DFT results

compound; space group; system; method; remark; result
Ba2TeCl2; I4/mmm; -; HSE06; -; calculated Eg^dir 3.21 eV
Th3Ni3Sb4; I-43d; (110) surface; r2SCAN; on (110), nearest to Ni; r2SCAN energy of CH4 fragments coadsorbed on neighboring sites 0.19 eV